{"compound": "Y2ZnGeN4", "space_group": "I-4, #82", "method": "r2SCAN+D3(BJ)-ATM", "m_e* [m_0]": 0.43}
{"compound": "Cd2GeSiP4", "space_group": "I-4, #82", "method": "r2SCAN+SOC", "m_e* [m_0]": 0.26}
{"compound": "ScInSe2O6F2", "space_group": "Pm, #6", "method": "r²SCAN", "m_e* [m_0]": 1.63}
{"compound": "ordered Cs2Te0.5Se0.5", "space_group": "P4/mmm, #123", "method": "vdW-DF-cx", "m_e* [m_0]": 0.34}
{"compound": "K2NaH3F6", "space_group": "C2/m, #12", "method": "r2SCAN+D4", "m_e* [m_0]": 0.64}
{"compound": "BGa3Al4N8", "space_group": "P3m1, #156", "method": "DFT-LDA", "m_e* [m_0]": 0.30}
{"compound": "ScHBrI", "space_group": "R3m, #160", "method": "TASK", "m_e* [m_0]": 1.58}
{"compound": "BeAg2GeSe4", "space_group": "I-4, #82", "method": "SCAN+rVV10", "m_e* [m_0]": 0.13}
{"compound": "NaFeO6Cl", "space_group": "P312", "method": "r²SCAN", "remark": "doubtful", "m_e* [m_0]": 4.38}
{"compound": "Hf2N2S", "space_group": "I4/mmm", "method": "HSE", "remark": "doubtful", "m_e* [m_0]": 0.35}
{"compound": "PbCd3Se4", "space_group": "I-42m, #121", "method": "DFT-LDA", "m_e* [m_0]": 0.57}
{"compound": "ordered Mg0.5Hg0.5S", "space_group": "Pmc21, #26", "method": "GLLB-SC", "m_e* [m_0]": 0.23}
{"compound": "KLi2BiS4", "space_group": "I-42m, #121", "method": "GGA-PBEsol", "m_e* [m_0]": 0.55}
{"compound": "Ga5PAs3Sb", "space_group": "Imm2", "method": "GGA-PBEsol", "remark": "doubtful: the gap is so narrow that the bands may be inverted", "m_e* [m_0]": 0.03}
{"compound": "Hg2CdZnTe4", "space_group": "I-4, #82", "method": "r²SCAN", "m_e* [m_0]": 0.04}
{"compound": "NaRhSe2", "space_group": "R-3m", "method": "r2SCAN-L", "m_e* [m_0]": 0.32}
{"compound": "CaMgSn2O6", "space_group": "R3, #146", "method": "mTASK", "m_e* [m_0]": 0.41}
{"compound": "CaSb2S3O", "space_group": "Cm, #8", "method": "HSE", "m_e* [m_0]": 0.45}
{"compound": "CaP4", "space_group": "P21/c, #14", "method": "WC", "remark": "doubtful: the gap is so narrow that the bands may be inverted", "m_e* [m_0]": 0.72}
{"compound": "BeHgZnTe3", "space_group": "Imm2, #44", "method": "MS0", "m_e* [m_0]": 0.10}
{"compound": "SrCO3", "space_group": "Ama2, #40", "method": "DFT-LDA", "m_e* [m_0]": 1.42}
{"compound": "Rb2LaAgI6", "space_group": "P-3m1, #164", "method": "GGA-PBEsol", "m_e* [m_0]": 0.61}
{"compound": "Al2B3N4P", "space_group": "Imm2", "method": "GGA-PBEsol", "m_e* [m_0]": 0.51}
{"compound": "AlSc2In2N5", "space_group": "Imm2, #44", "method": "r²SCAN", "remark": "doubtful", "m_e* [m_0]": 0.53}